Computed values

| Formula | System | Theory | Remark | Isotropic average Tr(A)/3 of the ⁶⁹Ga hyperfine tensor [MHz] | Smallest-magnitude principal value of the ⁶⁹Ga hyperfine tensor [MHz] | Intermediate-magnitude ⁶⁹Ga A-tensor principal component [MHz] | ⁶⁹Ga hyperfine principal value (largest in magnitude) [MHz] |
|---|---|---|---|---|---|---|---|
| amorphous Ga-Zn-O with Ga:Zn = 1:2 | Ga atom (neighbours O at 1.83, 1.90 and 1.91 Å; nearest metal Ga at 3.12 Å; 1.72 Å from the defect) with the most spin in its sphere at an O vacancy holding one H (charge 0; as H on metal; the missing O was bonded to 3 Ga; nearest metals Ga at 1.7 Å, Ga at 1.9 Å, Ga at 2.3 Å, Zn at 3.4 Å and Zn at 3.7 Å) | LAK on r2SCAN geometries | not checked against measurements; a learned potential made the glass; it may ionize in a larger cell; the isotropic part lacks core polarization; this form is never the stable one in HSE06 | 3255 | 3187 | 3189 | 3390 |
| amorphous multicomponent oxide with In, Ga and Zn cations in a mole ratio of 1:4:1 | Ga atom (neighbours O at 1.84, 1.94, 2.00 and 2.06 Å; H at 1.57 Å; nearest metal Ga at 2.92 Å; 1.57 Å from the defect) at an O vacancy with one H 2.3 Å away (charge 0; as H on metal; the missing O was bonded to 1 In and 2 Ga; the metals nearest to the vacant site are Ga at 1.7 Å, Ga at 2.0 Å, In at 2.2 Å, Zn at 3.1 Å and Ga at 3.2 Å) | HSE06 on r2SCAN geometries | not checked against measurements; a learned potential made the glass; this method's Ga and In couplings were 30 to 70% too small in two measured radicals; the isotropic part lacks core polarization; this form is never the stable one in HSE06 | -89.0 | -73.0 | -96.0 | -99.0 |
| amorphous In-Ga-O with In:Ga = 2:1 | Ga atom (neighbours O at 1.81, 1.89 and 1.90 Å; H at 1.61 Å; nearest metal In at 3.02 Å; 1.61 Å from the defect) at an O vacancy holding one H (charge 0; as H on metal; the missing O was bonded to 2 In and 2 Ga; nearest metals In at 1.8 Å, Ga at 2.1 Å, In at 2.5 Å, Ga at 2.9 Å and In at 3.0 Å) | LAK on r2SCAN geometries | not checked against measurements; a learned potential made the glass; it may ionize in a larger cell; the isotropic part lacks core polarization; this form is never the stable one in HSE06 | 323 | 303 | 305 | 361 |
| amorphous Ga-Zn oxide (Ga:Zn = 1:5) | Ga atom (neighbours O at 1.83, 1.89 and 1.89 Å; nearest metal Zn at 2.73 Å; 1.82 Å from the defect) with the most spin in its sphere at an O vacancy holding one H (charge 0; as H on metal; the missing O was bonded to 2 Ga and 1 Zn; nearest metals Ga at 1.8 Å, Ga at 1.8 Å, Zn at 1.9 Å, Zn at 3.3 Å and Zn at 3.4 Å) | LAK on r2SCAN geometries | not checked against measurements; a learned potential made the glass; it may ionize in a larger cell; the isotropic part lacks core polarization; this form is never the stable one in HSE06 | 3129 | 3044 | 3044 | 3300 |
| amorphous In-Ga-O with In:Ga = 1:2 | Ga atom (neighbours O at 1.82, 1.84, 1.85 and 1.86 Å; nearest metal Ga at 2.97 Å; 6.5 Å from the defect) at an O vacancy holding one H (charge 0; as H on metal; the missing O was bonded to 2 In and 2 Ga; nearest metals Ga at 1.7 Å, Ga at 2.3 Å, In at 2.4 Å, In at 2.6 Å and Ga at 3.6 Å) | DFT (r2SCAN) | not checked against measurements; a learned potential made the glass; it may ionize in a larger cell; this method's Ga and In couplings were 30 to 70% too small in two measured radicals; the isotropic part lacks core polarization; this form is never the stable one in HSE06 | 181 | 176 | 176 | 191 |
| amorphous In-Ga-O with In:Ga = 1:5 | Ga atom (neighbours O at 1.84, 1.85, 1.90 and 1.91 Å; nearest metal Ga at 3.07 Å; 3.9 Å from the defect) at an O vacancy holding one H (charge 0; as H on metal; the missing O was bonded to 1 In and 2 Ga; nearest metals Ga at 1.8 Å, Ga at 2.2 Å, In at 2.2 Å, Ga at 2.9 Å and Ga at 3.3 Å) | LAK on r2SCAN geometries | not checked against measurements; a learned potential made the glass; it may ionize in a larger cell; the isotropic part lacks core polarization; this form is never the stable one in HSE06 | 111 | 100 | 102 | 130 |
| amorphous multicomponent oxide with In, Ga and Zn cations in a mole ratio of 3:1:1 | Ga atom (neighbours O at 1.80, 1.84, 1.87 and 1.92 Å; nearest metal Zn at 2.91 Å; 5.99 Å from the defect) at an O vacancy holding one H (charge 0; as H on metal; the missing O was bonded to 2 In and 2 Zn; nearest metals Zn at 1.8 Å, In at 2.1 Å, Zn at 2.5 Å, In at 2.5 Å and Zn at 3.7 Å) | LAK on r2SCAN geometries | not checked against measurements; a learned potential made the glass; it may ionize in a larger cell; the isotropic part lacks core polarization; this form is never the stable one in HSE06 | 142 | 137 | 138 | 150 |
| amorphous In-Ga-Zn oxide (In:Ga:Zn = 3:2:1) | Ga atom (neighbours O at 1.85, 1.85 and 1.90 Å; nearest metal Ga at 3.03 Å; 2.02 Å from the defect) with the most spin in its sphere at an O vacancy holding one H (charge 0; as H on metal; the missing O was bonded to 2 In, 1 Ga and 1 Zn; nearest metals Zn at 1.9 Å, Ga at 2.0 Å, In at 2.5 Å, In at 3.0 Å and In at 3.6 Å) | LAK on r2SCAN geometries | not checked against measurements; a learned potential made the glass; it may ionize in a larger cell; the isotropic part lacks core polarization; this form is never the stable one in HSE06 | 2732 | 2662 | 2663 | 2870 |